V2Pt2Se7Te (#156), spins alternating (10-10) planes / HSE06+D3(BJ) (remark: doubtful: it includes the strain energy of another functional's geometry) / energy relative to the ferromagnetic start -2.47 meV per V atom
Sb2S3 (antimony trisulfide) (#11) / r2SCAN+D3(BJ) / lattice constant a 7.865 Å / lattice constant b 3.821 Å / lattice constant c 8.341 Å / density 4.511 g/cm³ / mean distance to the nearest neighbour 2.534 Å / β of the conventional cell 93.86 °; vs lab value: Sb2S3 (black, Pnma): density 4.6 g/cm³ (298 K)
CoCuP (#216) / GGA-PBEsol / density of states within about 0.2 eV of the Fermi level 0.790 states/eV per atom / mean Fermi velocity 4.560 10⁵ m/s / shear modulus (Hill average) 60.99 GPa / Young's modulus (Hill average) 165.1 GPa / elastic constant C11 253.2 GPa / elastic constant C12 155.7 GPa
TiO (titanium monoxide) (#189), -0.75% biaxial strain in the (0001) plane / PET-OMat-S (machine-learned potential) / energy relative to the unstrained cell 1.757 meV/atom / mean in-plane stress, positive in tension -3.588 GPa
Hf3ZrO8 (Cm) / GGA-PBEsol / volume 9.7 Å³/atom
TeAsBr (#12) / DFT-LDA (remark: doubtful: it includes the strain energy of another functional's geometry) / formation energy -0.34 eV/atom
Mg4ZnS5 (R3m), -1.5% uniaxial strain along [11-20] / GW (G0W0 from r2SCAN) / calculated smallest direct gap 4.433 eV
KIrSe2 (#166) / MACE-MPA-0 (machine-learned potential) / bulk modulus 62 GPa
Lu6TeO12 (#148) / DD-RSH-CAM / calculated band gap 5.88 eV
Ga2S3 (gallium(III) sulfide) (#8) / GGA-PBEsol / mean electron effective mass 0.31 m_e
MnFe4Pt3Ni4 (#47) / MACE-MPA-0 (machine-learned potential) (remark: without LO-TO splitting) / highest zone-center phonon frequency 244 cm-1
A15 V3Sn, -1.5% biaxial strain in the (111) plane / GGA-PBEsol (remark: doubtful: the average over energy may be far from the value at the Fermi level itself, and can even change the other way) / density of states within about 0.2 eV of the Fermi level 1.455 states/eV per atom